## MnNiAl (P6$_3$/mmc)
r2SCAN results
B$_0$: 136 GPa

## La$_2$AlTe (C2/m)
r2SCAN results
B$_0$: 46 GPa

## Rb$_4$RuO$_5$ (C2)
r2SCAN results
B$_0$: 28 GPa

## TlV$_3$O$_8$ (P2$_1$/m)
r2SCAN results
B$_0$: 32 GPa

## MnNi$_{15}$Zn$_4$ (P4/mmm)
r2SCAN results
B$_0$: 191 GPa

## NbBe2 (P63/mmc)
r2SCAN+rVV10 results
B$_0$: 159 GPa

## La$_5$Zr$_3$N$_8$ (R-3m)
r2SCAN results
B$_0$: 172 GPa

## Mg$_5$NiO$_6$ (C2/m)
r2SCAN results
B$_0$: 174 GPa

## Mg6SiO8 (Fm-3m)
r2SCAN results
B$_0$: 159 GPa

## MnO2 (P-31m)
r2SCAN+U results
B$_0$: 239 GPa
measured: MnO2 (pyrolusite, P42/mnm): bulk modulus = 260 GPa (isothermal)

## Rh$_4$Si$_3$As (Pm)
r2SCAN results
B$_0$: 198 GPa

## LiNiC$_3$O$_6$ (P-31m)
r2SCAN+U results
B$_0$: 24 GPa

## Sc$_3$VO (P4/mmm)
r2SCAN results
B$_0$: 97 GPa

## Er2Fe3Ga (R-3m)
r2SCAN results
B$_0$: 94 GPa

## CoMnV$_4$O$_{12}$ (C2/m)
r2SCAN+U results
B$_0$: 67 GPa

## Ba8HgN4 (R-3m)
r2SCAN+rVV10 results
B$_0$: 25 GPa

## Co3(C2O4)(SeO3)2 (C2/m)
r2SCAN+U results
B$_0$: 73 GPa

## CoIn3 (P42/mnm)
r2SCAN results
B$_0$: 83 GPa

## Be$_2$GeSiAs$_4$ (I-4)
r2SCAN results
B$_0$: 80 GPa

## BaCdOTe (P4/nmm)
r2SCAN results
B$_0$: 15 GPa

## Hg2CdTe3 (Cc)
r2SCAN results
B$_0$: 40 GPa

## ScRu$_4$Sn$_3$ (I4/mmm)
r2SCAN results
B$_0$: 193 GPa

## RbSr(CO$_3$)F (P-6m2)
r2SCAN results
B$_0$: 50 GPa

## Ba$_3$Al$_3$N$_5$ (C2/c)
r2SCAN results
B$_0$: 89 GPa

## ErPtGe (Pnma)
r2SCAN results
B$_0$: 138 GPa

## LiSrN (P4$_2$/mmc)
r2SCAN+rVV10 results
B$_0$: 59 GPa

## KTa$_3$O$_8$ (P2$_1$/c)
r2SCAN results
B$_0$: 99 GPa

## Nd(OH)$_2$F (P2$_1$/m)
r2SCAN+rVV10 results
B$_0$: 73 GPa

## breithauptite (NiSb)
r2SCAN results
B$_0$: 125 GPa

## GaAl$_2$As$_3$ (Cc)
r2SCAN results
B$_0$: 75 GPa

## Ba$_3$CaSi$_8$ (R32)
r2SCAN results
B$_0$: 59 GPa

## Ba$_4$Ag$_2$O$_7$ (P2$_1$/c)
r2SCAN+U results
B$_0$: 83 GPa